{"formula": "β-Si3N4", "sg": "P63/m", "case": "O on N's site, charge +1, C3h symmetry, atom: the defect's O, with 3 Si as neighbours", "xc": "PBEsol at r2SCAN's lattice", "highest local vibrational mode (LVM) frequency with only this atom allowed to move [1/cm]": 604}
{"formula": "diamond cubic Si", "case": "Si self-interstitial next to Bi on a lattice site (Si_i–Bi_Si), charge 0, Cs symmetry, atom: the defect's Si, with 4 Si and 1 Bi as neighbours", "xc": "RPBE at r2SCAN's lattice", "remark": "further local modes may be missing", "highest single-atom vibrational wavenumber in a 64-site cell with one k-point and all other atoms frozen [1/cm]": 361}
{"formula": "HfO2", "sg": "Pca21", "case": "Al on Hf's site next to Si on Hf's site, charge -3, C1 symmetry, atom: the defect's Si, with 3 O and 1 Hf as neighbours", "xc": "r2SCAN meta-GGA", "highest local vibrational mode (LVM) frequency with only this atom allowed to move [1/cm]": 544, "middle principal Einstein frequency of the atom with the rest of the lattice held fixed [1/cm]": 497, "lowest vibrational wavenumber from the single-atom partial Hessian (all other atoms frozen) [1/cm]": 427}
{"formula": "α-quartz SiO2", "sg": "P3221", "case": "F on O's site next to Mg on Si's site, charge -1, C1 symmetry, atom: the defect's F, with 1 Si and 1 Mg as neighbours", "xc": "RPBE at r2SCAN's lattice", "highest local vibrational mode (LVM) frequency with only this atom allowed to move [1/cm]": 646}
{"formula": "4H-SiC", "case": "substitutional S impurity at the C site next to a C-on-Si antisite (SC–CSi), 4H polytype, charge 0, Cs symmetry, atom: the defect's C, with 3 C as neighbours", "xc": "RPBE at r2SCAN's lattice", "highest local vibrational mode (LVM) frequency with only this atom allowed to move [1/cm]": 754}
{"formula": "InGaZnO4", "sg": "P2/m", "case": "Mg on Zn's site next to interstitial H, Ga and Zn ordered in rows, charge +1, C1 symmetry, atom: the defect's H, with 1 O as neighbours", "xc": "r2SCAN meta-GGA", "highest local vibrational mode (LVM) frequency with only this atom allowed to move [1/cm]": 3548, "middle principal Einstein frequency of the atom with the rest of the lattice held fixed [1/cm]": 839, "lowest vibrational wavenumber from the single-atom partial Hessian (all other atoms frozen) [1/cm]": 641}